According to rev-vdW-DF2, Ti(N(CH3)2)3Cp adsorbed on Si-terminated C54-TiSi2(111) (remark: this method missed its lab check on binding energies) has a Gibbs adsorption energy within the harmonic approximation at 200 °C and 10 Pa of 0.43 eV, a Gibbs adsorption energy within the harmonic approximation at 300 °C and 10 Pa of 0.76 eV and a Gibbs adsorption energy within the harmonic approximation at 400 °C and 10 Pa of 1.08 eV.

At the ωB97M-V//ωB97X-D3(BJ) level, the gas-phase dissociative electron attachment e⁻ + SiF(NHMe) → Si(NHMe) + F⁻ (remark: not checked against measurements) shows a thermochemical threshold at 0 K of 3.05 eV.

According to r2SCAN, the Σ5 (210)[001] symmetric tilt grain boundary in fcc Ir (pulled along its normal at 0 K with the lateral lattice held, 30-site bicrystal 3.9 Å across at its narrowest with boundaries 13 Å apart, 450 eV cutoff, strain counted from the clean bicrystal's length) (remark: not fully relaxed) has a distance from the center of the largest void to the nearest nucleus at 9% strain of 2.6 Å and a largest lateral slip between neighbouring atoms (at 9% strain) of 1.9 Å.

At the PBEsol (partly with r2SCAN force constants) + T-matrix and Boltzmann transport level, the point defect Au_Al in alpha-Al₂O₃ (direction-averaged, q = +2, n_def = 1e20 cm⁻³, carrier-phonon scattering not included) (remark: the same calculation in r2SCAN missed its lab check on dopants that give free carriers; the defect's scattering is probably a little low; may not be converged in the phonon mesh) shows a lattice contribution to thermal conductivity at 300 K including boundary scattering with Lb = 20 nm of 9.91 W m⁻¹ K⁻¹, a lattice contribution to thermal conductivity at 300 K including boundary scattering with Lb = 100 nm of 14.2 W m⁻¹ K⁻¹ and a lattice contribution to thermal conductivity at 300 K including boundary scattering with Lb = 1000 nm of 19.4 W m⁻¹ K⁻¹.

At the HSE06 on r2SCAN+rVV10 geometries level, α-PbO₂-type TiO₂ co-doped with 1 Sc on Ti sites and 1 F on O sites in 16 formula units (stress-free, lowest-energy arrangement identified) (remark: the same calculation in r2SCAN+rVV10 missed its lab check; these methods wrongly put other TiO2 phases below rutile; the α-PbO2-type cell's phonons weren't tested) shows an energy difference ΔE relative to the rutile structure of -2.6 meV per formula unit.

According to rev-vdW-DF2//r2SCAN+rVV10, the reaction HfCp(NMe2)3 → Hf(C5H5)(NMe2)2* + NMe2* (HfCp(NMe2)3 = (cyclopentadienyl)tris(dimethylamido)hafnium) at a full inhibitor layer of butylamine (bound by BuNH2 → C4H10N* + ½ H2; 2.5 per nm²) on clean Ru(0001) (in-plane cell area 1.57 nm²) (remark: not checked against measurements; an unconfirmed saddle; the inhibitors move aside, over an unknown barrier) has an ETS relative to the separated reactants of 1.71 eV, an activation barrier from the adsorbed state of 2.44 eV and a shift of the transition-state energy by the inhibitor, inhibited less uninhibited surface, each at its best site of 3.48 eV.

According to LDA, Mg and Zr co-doped wurtzite GaN (12.5% and 12.5% of cation sites, respectively) (zero stress, one Ga₃₆Mg₆Zr₆N₄₈ special quasirandom structure (SQS), single-domain) (remark: the same calculation in r2SCAN+rVV10 missed its lab check) has a d33 of 10.8 pm/V, a d31 of -4.2 pm/V, a d15 of -3.8 pm/V and a d33,f of a substrate-clamped film along the c axis of 7.08 pm/V.

At the rev-vdW-DF2//r2SCAN+rVV10 level, the reaction F(g) → F(surface) on initially bare TiN(100), after adsorbing 5.6 F per nm² (0.71 nm² cell) (remark: not checked against measurements) shows a mean ΔE_rxn from zero up to this coverage of -5.38 eV.

At the LAK on r2SCAN geometries level, an In atom (bonded to 6 O; 3.92 Å from the defect) at an O vacancy (charge 0; the missing O was bonded to 2 Ga and 1 Zn; nearest metals Zn at 1.5 Å, Ga at 1.6 Å, Ga at 2.3 Å, Ga at 2.5 Å and Ga at 3.4 Å) in amorphous 2:1:1 indium-gallium-zinc oxide (remark: such values missed their lab check, which had only other elements; a learned potential made the glass) shows a ¹¹⁵In nuclear quadrupole coupling constant (C_Q) of -171 MHz.

According to r2SCAN-D4//ωB97X-D3(BJ), the gas-phase dissociative electron attachment e⁻ + AuMe(C2H4) → Au(C2H4) + CH3⁻ (remark: not checked against measurements) has a thermochemical threshold at 0 K of 3.33 eV.

At the r2SCAN level, an O vacancy near the interface of amorphous Al2O3 on amorphous InGa3Zn2O8 (3.1 Å into the amorphous Al2O3 from interface 2, at a site bonded to 3 Al, Fermi level at the VBM of amorphous InGa3Zn2O8, against O2 molecules) (remark: one site in one model; not checked against measurements) shows a formation energy for a defect charge of +1 of 3.32 eV and a formation energy for a defect charge of 0 of 6.06 eV.

At the ωB97M-V//ωB97X-D3(BJ) level, the gas-phase dissociation Rh(PMe3)⁺ → Rh + PMe3⁺ (remark: not checked against measurements; a ground state's spin is unsure; an atom's spin-orbit lowering may be too small) shows an energy of dissociation at 0 K of 3.92 eV.